Sr2Ni9B6 (R-3c); DFT-r2SCAN; density: 6.42 g/cm^3; formation energy with respect to competing phases: 15 meV per atom; cohesive energy: 5.21 eV atom⁻¹; total density of states (TDOS) at EF: 0.29 per eV per atom
ZrAu (P4/nmm); DFT-r2SCAN; density: 12.01 g/cm^3; formation energy with respect to competing phases: -17 meV per atom; cohesive energy: 5.16 eV atom⁻¹; total density of states (TDOS) at EF: 0.52 per eV per atom
PrNiSb2 (P4/nmm); DFT-r2SCAN; density: 7.67 g/cm^3; formation energy with respect to competing phases: 44 meV per atom; total density of states (TDOS) at EF: 0.59 per eV per atom
AgZn2AlTe4 (P-42m); r2SCAN+rVV10; density: 5.52 g/cm^3; cohesive energy: 2.98 eV atom⁻¹